We ran RPBE on r2SCAN geometries on an excess V atom in non-crystalline Ta₅₀C₂₅N₂₅ (relaxed from the largest voids, mean over sites) (remark: the same calculation in r2SCAN missed its lab check; a learned potential made the glass; the glass settled further at some sites; single hops understate the barrier to diffusion) and found that its E_m of the easiest single hop is 2.25 eV.
When F_O-Al_Ti in rutile titanium dioxide (space group P4₂/mnm) (charge +1, spin 1/2, about C1 symmetry, nucleus: O with 3 Ti at 1.90 to 2.01 Å, 2.79 Å from the atom with the most spin, mean of 2 alike) is calculated with PBEsol on HSE06 geometries, the a_iso(¹⁷O) is -3.06 MHz, the A_dip(¹⁷O) (A∥ = A_iso + 2A_dip) is -4.97 MHz, the quadrupolar coupling constant χ of oxygen-17 is 0.87 MHz and the net unpaired spin inside the atomic Voronoi polyhedron is 0.031 electrons.
We ran r2SCAN with HSE06 band edges on Ni_Al in cubic GaAl₃P₄ (space group P4̄3m) (an ordered alloy) (remark: not converged with the cell's size; less sure for a partly filled d or f shell; a charge may not be stable; this method missed its lab check) and found that its ε(+/0) − E_v is 0.06 eV and its donor ionization energy (+/0) is 2.25 eV.
When H₂O₂-mediated cleavage of the Hf–N bond in aqueous solution (O–O bond preserved, oxidised hafnium nitride surface modelled as a Hf(OH)₃-NHHf(OH)₃ cluster) (3 further explicit waters, etchant at 1 mol/L, a path on which the metal first binds the new group) is calculated with ωB97M-V/SMD//B3LYP-D4 (remark: this method missed its lab check; includes the metal's uptake of water; the metal may hold too few waters; forms with a further bridge, which can be much lower, were left out), the ΔG_TS1 relative to the sum of the isolated reactants (Hf–O bond making, T = 25 °C) is -141.8 kJ/mol, the G(INT2) − G(separated reactants) at 25 °C (bond intact, new non-aqua ligand on the metal) is -189.9 kJ/mol, the third-intermediate free energy relative to infinitely separated reactants (non-water ligand added to the metal, bond still intact, T = 25 °C) is -189.5 kJ/mol and the G_rel of the 4th TS (Hf–N bond-breaking step, 25 °C, separated reactants as reference) is -121.3 kJ/mol.
We ran r2SCAN ΔSCF on HSE06 geometries on an O atom (bonded to 3 Hf at 2.05 to 2.30 Å; 2.6 Å from the defect's centre; 1.7 Å into the amorphous HfO2 from the interface) at an O vacancy (charge +2; 1.1 Å into the amorphous HfO2 from the interface) in a stack of amorphous InGa₃Zn₂O₈ capped with amorphous HfO₂ (remark: atoms' shifts narrowly missed their lab check; one small model of the interface; includes a wider rearrangement of the stack) and found that its defect-induced shift in the O 1s binding energy of the same atom is 0.64 eV.
We ran DFT-r2SCAN on Li_In in bixbyite indium oxide (space group Ia3̄) (charge 0, C2 symmetry) and found that its average Li–O bond length (4 bonds of the defect Li, 80-site supercell, single k-point) is 2.092 Å, its bond length r(O–O) in the defect center (80-site supercell, one k point) is 1.510 Å and its net spin magnetic moment is 0 μ_B.
When the etch step (*Si)GeCl3 + H(g) → *Si• + GeHCl3(g) (H• breaking the last Ge-Si back bond, from the Ge side; once the site has reacted with 2 Cl2) on (100)-(2×1) Si₀.₅Ge₀.₅ with one Cl on each dimer atom (at a site where one Ge atom starts bonded to Cl at 2.17, Cl at 2.17, Cl at 2.17, Si at 2.52 Å, 1.22 nm² cell) is calculated with r2SCAN+rVV10 (remark: not checked against measurements; includes the strain of a crowded layer; one random arrangement of the alloy), the ΔE_ads before reaction (negative if bound) is -0.08 eV and the reaction energy ΔE = E(separated products) − E(separated reactants), best site found is -2.93 eV.
When the reaction SnH3* + H* → SnH2* + H2(g) (elimination from an adsorbed fragment; the group's H leaves with the other site's H) at neighbouring atoms of two dimers in one row (Ge-SnH3 and Ge-H) on otherwise H-covered Ge(001)-2×1 (2.56 nm² cell) is calculated with transition-state theory on HSE06-D3(BJ)//r2SCAN+rVV10 (remark: not checked against measurements), the decadic logarithm of the kinetic constant for passing over the barrier, k in s⁻¹, at 300 °C is -1.0, the decadic logarithm of the kinetic constant for passing over the barrier, k in s⁻¹, at 400 °C is 1.4 and the decadic logarithm of the kinetic constant for passing over the barrier, k in s⁻¹, at 500 °C is 3.1.